SCAN gives B5AlN4As2 in R3, no. 146 (on the lattice of B5AlN4P2) a computed lowest direct bandgap of 2.338 eV. r2SCAN predicts that WAu5 in P-62m, no. 189 (-1.2% biaxial strain in the (0001) plane) has a volume of 17 Å^3/atom. r2SCAN predicts that ordered W0.5Mo0.5Pd2 in P4/mmm, no. 123 (+4.5% shear strain between [001] and [110]) has an optical reflectivity at a wavelength of 589 nm of 62.76 %, a refractive index n (λ = 589 nm) of 2.389, an imaginary part of the refractive index at 589 nm of 3.765, a refractive index n (λ = 193 nm) of 1.077 and an imaginary part of the refractive index at 193 nm of 2.417. r2SCAN+D3(BJ) predicts that C17H15NO4 in P1, no. 1 (+2% biaxial strain in the (001) plane) has a computed lowest direct bandgap of 2.671 eV.